* Ru(0001) surface with a monolayer of hydrogen adsorbed at fcc hollow sites, N atom (in C11H24N3Zr, which has no bond to the surface; bonded to 2 C and Zr; one of 2 alike) of reacted ZrCp(NMe2)3 (turned into C11H24N3Zr (with H from the slab, with no bond to the surface)), surface coverage 0.99 nm⁻²: PBEsol ΔSCF on r²SCAN+rVV10 geometries (remark: not checked against measurements; other products may be lower; the hole is probably overscreened in this small cell; a charge-transfer final state, so the main line may lie higher) core-level N 1s binding-energy shift (relative to N bonded to 2 C and Zr in gaseous ZrCp(NMe2)3, a mean over 3 such atoms, after adding the adsorbate-free surface's work function) 1.35 eV
* a-InGaZnO (In:Ga:Zn = 1:4:1), O atom (bonded to 1 In and 3 Ga; 3.22 Å from the defect) at interstitial H (charge -1; as a hydroxyl; nearest metals Ga at 2.5 Å, Ga at 2.5 Å, Ga at 2.7 Å, Ga at 2.9 Å and Zn at 2.9 Å): DFT-r2SCAN (remark: such values missed their lab check; a learned potential made the glass; metals trap two of the electrons, and in HSE06 such forms are almost never as stable as charge +1; includes a lasting rearrangement of the glass) nuclear quadrupole coupling constant C_Q of ¹⁷O 3.44 MHz, EFG asymmetry parameter η 0.85